HSEsol predicts that Nb1 Pd6 Sb1 in P4/mmm has a calculated energy band gap of 0.00 eV.
GGA-PBEsol gives an In1 Sr4 Zn1(110) slab in P4/mmm (film 11.2 angstroms in thickness) a work function of 2.77 eV.
HSE gives Cd_Zn in Co1 O4 Pd1 Zn1 in Imma (1/4 substitution) a net spin magnetisation per cell of 0.000 μB and a largest on-site spin moment of 0.578 μB.
MACE-MPA-0 (machine-learned potential) predicts that a Hf2 Rh1 Ru1(110) slab in Fm-3m (film 6.8 angstroms in thickness) has a surface formation energy of 1.71 J/m².
When Ag2 Ge1 K2 Se4 (orthorhombic) is measured, the band gap is 2.0 eV. HSE gives Ag2 Ge1 K2 Se4 in Fddd a calculated energy band gap of 2.09 eV.
GGA-PBEsol gives Sn substituting for In in La3In4Ge in I4/mcm (1 in 16) a substitutional energy of -0.57 eV.
r²SCAN gives a (110)-oriented film of Nb4 Pt1 Ta5 (≈9-Å-thick layer, film plane {110} in the underlying cubic frame) a mean density of states in a window of roughly ±0.2 eV centred on E_F of 1.027 states/eV per atom.
r2SCAN+rVV10 gives As_Ge in iron digermanide in I4/mcm (1/16 substitution) a substitutional energy of 0.03 eV.
SevenNet-0 (machine-learned potential) predicts that Rh3 Ru5 in P2/m has a Debye characteristic temperature from elastic data of 249.8 K.
r²SCAN predicts that Vac_In (q = 0) (3-fold site) in indium(I) sulfide in R-3m (24-atom supercell, In-rich conditions) (remark: doubtful: it includes the strain energy of another functional's geometry) has an E_form of -0.10 eV.
HISS predicts that a sheet of GaAl2Te3 in C2/m (1 layer) has a conduction band minimum below the vacuum level of 3.03 eV.
HSE predicts that the (100) surface of TiPd7 in I4/mmm (5.8 Å film) has a work function of 4.72 eV.
optB88-vdW predicts that the (11-20) surface of Sc2SnN in R-3m (8.2 Å film) (remark: doubtful: it includes the strain energy of another functional's geometry) has a surface formation energy of 1.51 J/m².
r2SCAN+D3(BJ)-ATM gives a neutral Ga vacancy (site 1 of 2) in Mg3Ga2Si3N8 in P-4 (32-atom cell) a calculated largest E_g near the Fermi energy of 1.674 eV and a calculated energy separation between the highest filled and lowest empty states of 0.338 eV.
r²SCAN gives the (101) surface of CoCuSn4 in P4/mmm (7.2 Å film) (remark: doubtful: the cells may be in different spin or electronic states, so their differences needn't come from the stated change) a surface formation energy of 0.60 J/m².
MEAM (force field) gives a Ca3 Mg4(001) slab in I4/mmm (film 14.7 angstroms in thickness) a surface formation energy of 0.45 J/m².